DFT results

Task: estimate the MACE-MPA-0 (machine-learned potential) result for the point defect Co_Fe in intermetallic Zr3Fe (space group P4/mmm, tetragonal) (1 of 8 replaced).
Answer: energy of substitution -0.28 eV

Q: What does DFT-PBEsol give for the point defect Pt_Pd (next to 2 Al, 7 Pd and 4 Sc) in intermetallic Sc2Pd5Al (space group Pbam, orthorhombic) (1 of 20 replaced)?
A: The energy of substitution is -0.46 eV.

Task: estimate the mBEEF result for the point defect Bi_Sn in tin antimonide (SnSb11) (space group P3m1, trigonal) (1 of 4 replaced) (remark: doubtful: it includes the strain energy of another functional's geometry).
Answer: energy of substitution -0.04 eV

Q: What does DFT-PBEsol give for the point defect C_O (site 2 of 2) in magnesium metasilicate post-perovskite (1 of 36 replaced)?
A: The energy of substitution is 8.23 eV.

Task: estimate the PET-OMat-S (machine-learned potential) result for the point defect Fe_Ru (next to 4 Al and 4 Ti) in intermetallic Ti3Ru4Al (space group Pmmm, orthorhombic) (1 of 16 replaced).
Answer: energy of substitution 0.71 eV

Q: What does DFT-r2SCAN give for the point defect Br_S (site 1 of 2) in BaCu2SnS4 (copper barium tin sulfide) (space group P3121, trigonal) (1 of 12 replaced)?
A: The energy of substitution is 0.45 eV.

Task: estimate the DFT-r2SCAN result for Cu substituting for Ag in Mg4Pt2Ag (space group R-3m) (1 in 4).
Answer: energy of substitution 0.27 eV

Task: estimate the DFT-r2SCAN result for the point defect La_Sr in intermetallic Sr2Ag4GaSn3 (space group C222, orthorhombic) (1 of 6 replaced).
Answer: energy of substitution -0.58 eV

Q: What does DFT-r2SCAN give for Ag substituting for Cd (site 3 of 8) in Cd4SSe3 (space group P3m1) (1 in 24)?
A: The energy of substitution is 2.04 eV.

Task: estimate the DFT-r2SCAN result for the point defect Te_Cl in sodium indium chloride (Na3InCl6) (space group R-3, rhombohedral) (1 of 18 replaced).
Answer: energy of substitution 3.16 eV

Task: estimate the DFT-PBEsol result for the point defect Sb_P (site 2 of 2) in Ta5As2P3 (space group P-6m2, hexagonal) (1 of 9 replaced).
Answer: energy of substitution 2.81 eV

Task: estimate the optB88-vdW result for the point defect Au_Nb (site 1 of 2) in beta-bismuth niobate (1 of 4 replaced) (remark: doubtful: it includes the strain energy of another functional's geometry).
Answer: energy of substitution 10.39 eV

Q: What does MACE-MPA-0 (machine-learned potential) give for the point defect Cl_O (next to 2 B) in Ca2B2SiO7 (space group P-421m, tetragonal) (1 of 28 replaced)?
A: The energy of substitution is 5.49 eV.

Task: estimate the DFT-PBEsol result for Ni substituting for Au in SrAuP (space group P63/mmc) (1 in 8).
Answer: energy of substitution 0.11 eV

Q: What does PET-OMAD-S (machine-learned potential) give for the point defect Hf_Zr in intermetallic ZrMoAl6 (space group P4/mmm, tetragonal) (1 of 4 replaced)?
A: The energy of substitution is 0.36 eV.

Task: estimate the DFT-HSE06 result for the point defect Ag_Cu in potassium copper antimonide (K5CuSb2) (space group R-3m, rhombohedral) (1 of 4 replaced) (remark: doubtful: it includes the strain energy of another functional's geometry).
Answer: energy of substitution -0.17 eV

Task: estimate the DFT-HSE06 result for the point defect Al_Tl in PdTl2Br2Cl4 (space group I4/mmm, tetragonal) (1 of 8 replaced) (remark: doubtful: it includes the strain energy of another functional's geometry).
Answer: energy of substitution -0.87 eV

Q: What does optB88-vdW give for the point defect Zr_Nb (3-fold site) in niobium gallium carbide (Nb3GaC2) (space group P63/mmc, hexagonal) (1 of 24 replaced) (remark: doubtful: it includes the strain energy of another functional's geometry)?
A: The energy of substitution is -0.56 eV.

Q: What does DFT-PBEsol give for the point defect Cr_Fe (next to 3 Co, 10 Fe and 1 Ge) in iron cobalt germanide (Fe6CoGe) (space group R-3m, rhombohedral) (1 of 24 replaced) (remark: doubtful)?
A: The energy of substitution is 0.53 eV.

Task: estimate the DFT-PBEsol result for Cu substituting for Cd in CdGe2O5 (space group P-1) (1 in 4).
Answer: energy of substitution 1.95 eV

Task: estimate the DFT-r2SCAN result for the point defect Ge_Cd in wurtzite-stannite Cu2CdSiS4 (1 of 4 replaced).
Answer: energy of substitution 1.83 eV

Q: What does DFT-r2SCAN give for Ca substituting for La in SrLaCu2Sb2 (space group P-3m1) (1 in 4)?
A: The energy of substitution is 0.61 eV.

Task: estimate the DFT-r2SCAN result for the point defect Au_Co in calcium cobalt silicide (CaCoSi) (space group P4/nmm, tetragonal) (1 of 8 replaced).
Answer: energy of substitution 0.59 eV

Q: What does DFT-HSE06 give for the point defect Cl_Te in Rb5NaO2Te (space group P4/mmm, tetragonal) (1 of 4 replaced)?
A: The energy of substitution is -0.48 eV.